Simulation summary

## a-InGaZnO₄ (low density, 5.53 g/cc), Zn atom (bonded to 5 O; 3.07 Å from the defect) at interstitial H (charge -1; as a hydroxyl; nearest metals Zn at 2.3 Å, Zn at 2.4 Å, Ga at 3.0 Å, In at 3.0 Å and Zn at 3.0 Å)
LAK on r2SCAN geometries results
remark: such values missed their lab check; a learned potential made the glass; metals trap two of the electrons, and in HSE06 such forms are almost never as stable as charge +1; includes a lasting rearrangement of the glass
⁶⁷Zn NQCC (C_Q): 22.5 MHz